Calculated properties

orthorhombic La$_{3}$Bi$_{2}$Te (Immm)
functional: r2SCAN+rVV10
electric field gradient V$_{zz}$ at Bi: 2.24 ×10²¹ V/m²
asymmetry parameter of the electric field gradient at Bi: 0.93
magnitude of the Bi quadrupole coupling constant: 22.8 MHz
position of the highest-frequency peak in the bismuth NQR spectrum: 3.53 MHz
electric field gradient V$_{zz}$ at Te: 1.63 ×10²¹ V/m²
asymmetry parameter of the electric field gradient at Te: 0.32